Ga diffusion along the Σ7 (21-30)[0001] symmetric tilt grain boundary in hcp Ru; DFT-PBEsol (remark: the same calculation in r2SCAN missed its lab check; may depend on the cell's width); migration barrier of the pair of substitutional Ga and a vacancy on Ru sites (along [0001]): 2.02 eV; migration barrier of the Ga interstitial or interstitialcy (along [0001]): 1.17 eV; migration barrier of the Ga interstitial or interstitialcy (along [4-510]): 3.47 eV